Computed values

the reactant complex of the gas-phase oxidative addition Ru(acac)2(CO) + N2H4 → Ru(acac)2(NH2)2(CO), singlet; acac: acetylacetonate
functional: ωB97X-D3(BJ)
N···N separation for the bond broken by the reaction: 1.43 Å
MBO(N–N), bond broken by the reaction: 1.06
internuclear distance R(Ru–N) for the shorter bond formed on going from reactants to products: 2.10 Å
Ru–N bond order (Mayer) for the shorter of the bonds formed in the reaction: 0.55
r(Ru–N) for the longer of the bonds formed in the reaction: 3.00 Å
Ru-N Mayer index, longer of the reaction's new bonds: 0.04